Computed values

IrTe6Cl3 [R-3c, No. 167] by r2SCAN+D4 → formation energy per atom -0.4 eV atom⁻¹
Mg5GeAs2 [R-3m, No. 166] by r2SCAN+rVV10 → formation energy per atom -0.6 eV atom⁻¹
CaFe2S4 [P4/nbm] by r2SCAN → formation energy per atom -1.1 eV atom⁻¹
copper manganese chromium oxide CuMnCrO4 [Imma, No. 74] by r2SCAN → formation energy per atom -1.9 eV atom⁻¹
ordered NaI0.5Cl1.5 [R-3m, No. 166] by r2SCAN → formation energy per atom -1.4 eV atom⁻¹
CdI2-type titanium ditelluride by r2SCAN+D4 → formation energy per atom -0.8 eV atom⁻¹ [measured: formation enthalpy -50.9 kcal/mol]
titanium vanadium oxide TiVO3 [R-3, No. 148] by r2SCAN+U → formation energy per atom -2.9 eV atom⁻¹
CrMn5AlGe [R3m] by r2SCAN → formation energy per atom -0.1 eV atom⁻¹